First-principles data

We ran r2SCAN on TiTaO4 (P-4m2) (at 4 GPa) and found that its magnetic moment per atom is 0.16 μB/atom.
When FeRuBi$_{2}$O$_{6}$ (No. 12) is calculated with HSE06, the magnetic moment per atom is 0.60 μB/atom.